a 4-atom Ru cluster on Pt(111) (lowest form found, unreacted with the surface) was studied in RPBE (remark: the same calculation in r2SCAN+rVV10 missed its lab check), where its energy gain per atom on clustering of isolated adatoms (positive if clustering is favourable) equals 0.58 eV, its reaction energy for cluster(N) → cluster(N−1) + isolated adatom, all adsorbed equals 1.04 eV, its ΔE per atom relative to bulk metal equals 1.33 eV, its binding energy per atom relative to free atoms (positive = bound) equals 4.65 eV and its dissociation energy into adsorbed 2-atom and 2-atom clusters equals 1.32 eV.

atomic O adsorbed on GaN(0001), with three Cl for every four top Ga atoms (coverage 0.95 per nm²) was studied in r2SCAN+rVV10 (remark: the slab has an unscreened polarization field; a bond of the surface opens), where its shortest adsorbate–surface O–Ga distance equals 1.89 Å and its shortest adsorbate–surface O–Cl distance equals 1.66 Å.

Within r2SCAN+rVV10, GaMe3 adsorbed on β-Si3N4(0001) with 6.0 F and 6.0 NH per nm² (coverage 0.67 per nm², intact) is found to have a shortest adsorbate–surface Ga–F distance of 2.35 Å.

An O atom (bonded to 2 Si at 1.62 to 1.64 Å with an angle of 148°; 4.3 Å from the defect's centre; 1.0 Å into the amorphous SiO2 from the interface) at interstitial H (charge +1; 2.6 Å into the Si from the interface) in a stack of SiO2/Si(111) interface was studied in HSE06 ΔSCF (remark: atoms' shifts narrowly missed their lab check; one small model of the interface), where its O 1s core-level shift (CLS) referenced to the same atom in the defect-free cell equals 0.38 eV.